DFT results

DFT-r2SCAN predicts that P on Sb's site at the Sb core of the 90° Shockley partial in GaSb (F-43m) (Burgers vector 1/6⟨112⟩, line along ⟨110⟩, glide plane (111), core structure: glide set, with the double-period reconstruction, one defect per 17.3 Å of line) (remark: this method missed its lab check in Si) has an E$_{b}$ to the dislocation (q = 0, E$_{b}$ > 0 attractive) of 0.39 eV.

HSE06 on r2SCAN geometries predicts that F_i at the As-terminated core of the 30° Shockley partial in GaAs (gallium arsenide) (No. 216) (Burgers vector 1/6⟨112⟩, line along ⟨110⟩, glide plane (111), core structure: glide set, with its core atoms paired along the line, one defect per 16.0 Å of line) (remark: the same calculation in r2SCAN missed its lab check in Si; includes the potential of a charged line, which depends on the cell) has a defect–dislocation binding energy at E$_{F}$ = E$_{V}$ + 0.12 eV, positive for attraction of 0.95 eV and a defect–dislocation binding energy at E$_{F}$ = E$_{V}$ + 0.93 eV, positive for attraction of 1.17 eV.

HSE06 on r2SCAN geometries predicts that substitutional Be on the Si site at the Si-core 30° Shockley partial in the basal plane of SiC (silicon carbide) (No. 186) (4H polytype, Burgers vector 1/3⟨1-100⟩, line along ⟨11-20⟩, glide plane (0001), core structure: glide set, with its core atoms paired along the line, one defect per 12.3 Å of line) (remark: the same calculation in r2SCAN missed its lab check in Si) has a binding energy to the dislocation (positive = attractive) for a mid-gap Fermi level, charge state 0 at the core and -2 in the bulk of 2.16 eV, an E$_{b}$ to the dislocation (q = 0, E$_{b}$ > 0 attractive) of 3.93 eV, an E$_{b}$ to the dislocation (q = -1, E$_{b}$ > 0 attractive) of 1.81 eV and an E$_{b}$ to the dislocation (q = -2, E$_{b}$ > 0 attractive) of 0.31 eV.

HSE06 on r2SCAN geometries predicts that Tl on Si's site at the Lomer edge dislocation in Si (Fd-3m) (Burgers vector 1/2⟨110⟩, line along ⟨110⟩, glide plane (001), core structure: 5/7 ring, one defect per 15.4 Å of line) (remark: the same calculation in r2SCAN missed its lab check; the crystal between the cell's cores is strongly sheared) has an E$_{b}$ to the dislocation (q = -1, E$_{b}$ > 0 attractive) of 1.58 eV.

HSE06 on r2SCAN geometries predicts that substitutional N on the P site at the In-core 90° Shockley partial in InP (indium phosphide) (No. 216) (Burgers vector 1/6⟨112⟩, line along ⟨110⟩, glide plane (111), core structure: glide set, with the double-period reconstruction, one defect per 16.7 Å of line) (remark: the same calculation in r2SCAN missed its lab check in Si) has an E$_{b}$ to the dislocation (q = 0, E$_{b}$ > 0 attractive) of 0.47 eV.

r2SCAN on PBEsol geometries predicts that Cr on Ta's site at the 1/2⟨111⟩ edge dislocation in Ta (Im-3m) (Burgers vector 1/2⟨111⟩, line along ⟨112⟩, glide plane (110), one defect per 8.0 Å of line) (remark: this method missed its lab check) has a defect–dislocation interaction energy, with attraction counted as positive of 0.59 eV.

DFT-r2SCAN predicts that interstitial Be at the threading mixed (a+c) dislocation in GaN (P63mc) (Burgers vector 1/3⟨11-23⟩, line along [0001], glide plane (1-100), lowest core structure found, one defect per 10.4 Å of line) (remark: this method missed its lab check in Si; may not be converged with the cell's size) has an E$_{b}$ to the dislocation (q = +2, E$_{b}$ > 0 attractive) of 3.57 eV.

dielectric-dependent r2SCAN hybrid on r2SCAN geometries predicts that Al-site Sc at an a-type TED in AlN (aluminum nitride) (No. 186) (Burgers vector 1/3⟨11-20⟩, line along [0001], glide plane (1-100), core structure: 4 ring, one defect per 10.0 Å of line) (remark: the same calculation in r2SCAN missed its lab check in Si; the clean core has a lower form, which was corrected for) has an E$_{b}$ to the dislocation (q = 0, E$_{b}$ > 0 attractive) of 2.50 eV.

DFT-r2SCAN predicts that Zn_i at the As-terminated core of the 30° Shockley partial in AlAs (aluminum arsenide) (No. 216) (Burgers vector 1/6⟨112⟩, line along ⟨110⟩, glide plane (111), core structure: glide set, with its core atoms paired along the line, one defect per 16.1 Å of line) (remark: this method missed its lab check in Si) has a binding energy to the dislocation (positive = attractive) for a mid-gap Fermi level, charge state 0 at the core and +2 in the bulk of 2.45 eV and an E$_{b}$ to the dislocation (q = 0, E$_{b}$ > 0 attractive) of 2.76 eV.

HSE06 on r2SCAN geometries gives Al substituting for C at the 30° Shockley partial in C (carbon) (No. 227) (Burgers vector 1/6⟨112⟩, line along ⟨110⟩, glide plane (111), core structure: glide set, with its core atoms paired along the line, one defect per 10.1 Å of line) (remark: the same calculation in r2SCAN missed its lab check in Si) an E$_{b}$ to the dislocation (q = -1, E$_{b}$ > 0 attractive) of 2.38 eV, an E$_{b}$ to the dislocation (q = +1, E$_{b}$ > 0 attractive) of 3.18 eV and an E$_{b}$ to the dislocation (q = 0, E$_{b}$ > 0 attractive) of 2.75 eV.

RPBE on PBEsol geometries predicts that Mn substituting for W at a ⟨100⟩ edge dislocation in W (tungsten) (No. 229) (⟨100⟩(011) slip system, dislocation line along ⟨011⟩, one defect every 8.9 Å along the dislocation) (remark: the same calculation in r2SCAN missed its lab check) has a defect–dislocation interaction energy, with attraction counted as positive of 1.70 eV.

HSE06 on r2SCAN geometries gives Ga-site Zn in the core of the 30° Ga-core Shockley partial in GaP (gallium phosphide) (No. 216) (Burgers vector 1/6⟨112⟩, line along ⟨110⟩, glide plane (111), core structure: glide set, with its core atoms paired along the line, one defect per 15.4 Å of line) (remark: the same calculation in r2SCAN missed its lab check in Si; includes the potential of a charged line, which depends on the cell) a defect–dislocation binding energy at E$_{F}$ = E$_{V}$ + 0.71 eV, positive for attraction of 1.00 eV and a defect–dislocation binding energy at E$_{F}$ = E$_{V}$ + 1.96 eV, positive for attraction of 0.00 eV.

HSE06 on r2SCAN geometries gives Cl on S's site at the perfect screw dislocation in ZnS (F-43m) (Burgers vector 1/2⟨110⟩, line along ⟨110⟩, core structure: shuffle set, in the middle of a six-membered ring, one defect per 15.2 Å of line) (remark: the same calculation in r2SCAN missed its lab check in Si; the core shifts or is rebuilt, so it depends on the defects' spacing) a defect–dislocation binding energy at E$_{F}$ = E$_{V}$ + 0.13 eV, positive for attraction of 0.44 eV and a defect–dislocation binding energy at E$_{F}$ = E$_{V}$ + 3.19 eV, positive for attraction of 1.14 eV.

HSE06 on r2SCAN geometries gives oxygen interstitial at the Lomer edge dislocation in Ge (germanium) (No. 227) (Burgers vector 1/2⟨110⟩, line along ⟨110⟩, glide plane (001), core structure: 5/7 ring, one defect per 16.1 Å of line) (remark: the same calculation in r2SCAN missed its lab check in Si; an electronic state is unsure; the crystal between the cell's cores is strongly sheared) an E$_{b}$ to the dislocation (q = 0, E$_{b}$ > 0 attractive) of 1.31 eV.